PBEsol gives a (010)-oriented surface of GeHfO₇Y₂ (Cm) (slab thickness = 13.9 Å) a theoretical min. direct gap of 3.737 eV.
HSE06@PBE gives a slab cut parallel to the (110) plane of HgTe (mercury telluride) (roughly 12 Å in thickness, outermost Te sites occupied by Se) a theoretical min. direct gap of 0.718 eV.
PBEsol predicts that a (112̄0)-oriented surface of Al₂CS (R3m) (slab thickness = 3.4 Å) has a theoretical min. direct gap of 1.813 eV.
Experiment gives bulk Si3N4 (c (cubic), Fd-3m) a band gap of 4.8 eV. HSE06 predicts that the (0001) surface of beta-Si3N4 (P63/m) (7.3 Å film) has a theoretical min. direct gap of 3.261 eV.